| Formula | Case | Functional | Average distance between the defect H atom and 2 neighboring W atoms [Å] | net spin magnetic moment [μ_B] |
|---|---|---|---|---|
| 2H-WSe2 | V(Se)–H(i) pair, 2H polytype, lattice fixed to experiment, defect charge 0, point group Cs | r2SCAN | 1.908 | 1 |